First-principles data

| Compound | Space group | Case | Method | Remark | E_f [eV] |
|---|---|---|---|---|---|
| TiCoPdGa | No. 119 | neutral antisite titanium on the palladium sublattice (Ti_{Pd}), pure-element reservoirs, 32-atom supercell | HSE06 | doubtful: it includes the strain energy of another functional's geometry | 1.72 |
| TaCo7 | No. 225 | neutral vacancy on the cobalt sublattice (V_{Co}) (next to 12 Co), Ta-rich environment, 32 atoms per supercell | r2SCAN | - | 1.86 |
| Sr3Fe2GaO9 | No. 164 | neutral vacancy on the oxygen sublattice (V_{O}) (next to 2 Fe), pure-element reservoirs, 45-atom supercell | PBEsol | - | 1.36 |
| Sr2IrPt3Al4 | No. 115 | neutral vacancy on the strontium sublattice (V_{Sr}), pure-element reservoirs, 30-atom supercell | r2SCAN+SOC | doubtful: it includes the strain energy of another functional's geometry | 3.38 |
| IrPt7 | Fm-3m | neutral Pt-on-Ir antisite, 32-atom cell, Ir-rich | rMS-RPBEl | doubtful: it includes the strain energy of another functional's geometry | -0.57 |
| Hf3Ta2NbC6 | P-1 | neutral C vacancy (next to 3 Hf, 2 Nb and 1 Ta), 24-atom cell, from the pure elements | HSE06 | doubtful: it includes the strain energy of another functional's geometry | 1.19 |
| Ti3MoSi4 | Pm | neutral Ti-on-Mo antisite, 32-atom cell, from the pure elements | MACE-MPA-0 (machine-learned potential) | - | -0.91 |
| HfZr2TiN4 | No. 156 | neutral antisite hafnium on the titanium sublattice (Hf_{Ti}), pure-element reservoirs, 32-atom supercell | PBEsol | - | -0.32 |
| ZrAuGa2 | No. 123 | neutral vacancy on the gallium sublattice (V_{Ga}), pure-element reservoirs, 32-atom supercell | MS0 | doubtful: it includes the strain energy of another functional's geometry | 1.69 |
| orthorhombic BaPbO3 | - | neutral copper interstitial (Cu_{i}), pure-element reservoirs, 30-atom supercell | HSE06 | doubtful: it includes the strain energy of another functional's geometry | 1.69 |
| BaPtAl2 | No. 160 | neutral vacancy on the barium sublattice (V_{Ba}), pure-element reservoirs, 32-atom supercell | PBEsol | - | 2.15 |
| BaPd6Si4 | No. 187 | neutral vacancy on the silicon sublattice (V_{Si}) (8-fold site), pure-element reservoirs, 33-atom supercell | PBEsol | - | 1.36 |
| Cs2RuCl2Br4 | No. 139 | neutral vacancy on the chlorine sublattice (V_{Cl}), pure-element reservoirs, 36-atom supercell | r2SCAN+rVV10 | - | 2.20 |
| In3Ga5Se4S4 | No. 1 | neutral oxygen interstitial (O_{i}), pure-element reservoirs, 32-atom supercell | r2SCAN+D3(BJ) | - | -1.74 |
| ScBiSb2Te6 | No. 8 | neutral vacancy on the antimony sublattice (V_{Sb}) (site 2 of 2), pure-element reservoirs, 30-atom supercell | LDA | - | 1.79 |
| Hf2AgZn2 | P4/mbm | neutral N interstitial, 30-atom cell, from the pure elements | PET-OMAD-S (machine-learned potential) | - | -2.21 |
| NbWIr6 | No. 187 | neutral vacancy on the iridium sublattice (V_{Ir}) (site 2 of 2), pure-element reservoirs, 24-atom supercell | SG4 | doubtful: it includes the strain energy of another functional's geometry | 3.21 |
| Sr2CuF6 | No. 64 | neutral vacancy on the fluorine sublattice (V_{F}) (3-fold site), pure-element reservoirs, 36-atom supercell | SevenNet-0 (machine-learned potential) | - | 3.23 |
| GeSiC3 | No. 8 | neutral antisite silicon on the germanium sublattice (Si_{Ge}) (4-fold site), pure-element reservoirs, 30-atom supercell | HSE06 | doubtful: it includes the strain energy of another functional's geometry | -0.91 |
| CdHgSSe | Cm | neutral Cd-on-Hg antisite (next to 3 S and 1 Se), 32-atom cell, from the pure elements | PET-OMAD-S (machine-learned potential) | - | -0.84 |
| In5Ga3As5Sb3 | Cm | neutral As-on-Sb antisite (site 1 of 3), 48-atom cell, from the pure elements | HSE06 | - | -0.59 |
| CaMnSb2 | P4/nmm | neutral Sb vacancy (8-fold site), 32-atom cell, from the pure elements | r2SCAN | not the ground state; doubtful | 1.04 |
| YRhPtSi2 | No. 129 | neutral vacancy on the yttrium sublattice (V_{Y}), pure-element reservoirs, 40-atom supercell | PET-OMat-S (machine-learned potential) | - | 3.98 |
| CoAl3 | No. 164 | neutral vacancy on the aluminum sublattice (V_{Al}) (12-fold site), Al-rich environment, 36 atoms per supercell | HSE06 | doubtful: it includes the strain energy of another functional's geometry | 0.50 |